DFT results

Q: What does DFT-r2SCAN give for rhombohedral Al₁₂Ga₆Zn (space group R3̄)?
A: The N(EF) is 0.36 per eV per atom.

Q: What does DFT-r2SCAN give for monoclinic Cu₂Sr₃Ge₄ (space group C2/m)?
A: The EFG Vzz (Cu) is 4.82 ×10²¹ V/m², the copper electric field gradient (EFG) asymmetry parameter is 0.06, the absolute value of eQV_zz/h at the copper nucleus is 25.7 MHz and the max. NQR freq. (Cu) is 12.8 MHz.

Task: estimate the r²SCAN+rVV10 result for monoclinic SrUO₈Te₂ (space group C2/m).
Answer: volume 16 Å³/atom

Task: estimate the r²SCAN+rVV10 shifted to the HSE06 gap result for monoclinic Sn₃NpLi₂Se₆ (space group C2/m).
Answer: n(589 nm) at 4° from the b axis 3.11, refractive index n at 7° from [100] (λ = 589 nm) 3.20 and refractive index at 589 nm nearly normal to the ab plane 3.32